Calculations on tetragonal V5Cr4Ir [No. 123] with r2SCAN yield a nearest neighbours (V–Cr) of 2.50 Å and a nearest neighbours (V–Ir) of 2.63 Å.

Calculations on hexagonal Am2Ge [No. 189] with r2SCAN yield a mean Bader charge (Am) of 0.85 e and a mean Bader charge (Ge) of -1.69 e.

With r2SCAN, we obtain for monoclinic CsRb4F5 [No. 12] an electron density of states mass of 0.47 m_e, an effective density of conduction states at 300 K of 8e+18 per cm³, a distance to the next conduction band of 1.31 eV, a hole mass of 11 m_e, a hole density of states mass of 19 m_e and an effective density of valence states at 300 K of 2.1e+21 per cm³.

With r2SCAN+rVV10 shifted to the HSE06 gap, we obtain for triclinic C26H36N4O6 [No. 2] a refractive index at 589 nm (at 38° from b) of 1.54, a refractive index at 589 nm (at 38° from a) of 1.78 and a refractive index at 589 nm (at 57° from c) of 1.78.